First-principles data

| Compound | Space group | Functional | Absorption cross section per unit volume of a small sphere in water from 400 to 700 nm [μm²/μm³] | Absorption cross section per unit volume of a small sphere in water from 700 to 1350 nm [μm²/μm³] |
|---|---|---|---|---|
| PrSbTe | P4/nmm | r2SCAN+rVV10 | 14 | 8.0 |
| Cu15 Ge1 Zn4 | P4/mmm | r²SCAN | 27 | 1.2 |
| Ru5 Sc1 Y4 | P4/mmm | r²SCAN | 19 | 8.7 |
| Al10 Ru2 Y1 | Cmcm | r²SCAN | 9.8 | 3.4 |
| Al1 Ga1 Sn1 | P2_1/m | r²SCAN | 4.2 | 1.1 |
| Ga3 Rh4 Sr2 Zn1 | P-4m2 | r²SCAN | 21 | 5.3 |
| AgAu4Ga2 | C2/m | r²SCAN | 15 | 3.0 |
| CaAgGa2 | Pnma | r²SCAN | 11 | 5.7 |
| Al2 Ca1 Cu2 | I4/mmm | r²SCAN | 25 | 3.7 |
| N1 O1 Si2 Sr6 | Fm-3m | r2SCAN+rVV10 | 7.2 | 7.5 |
| Ce1 O12 Pa3 Rb4 | Im-3m | r²SCAN | 1.8 | 2.8 |
| Au1 Ca3 Si3 | C2/m | r²SCAN | 13 | 6.5 |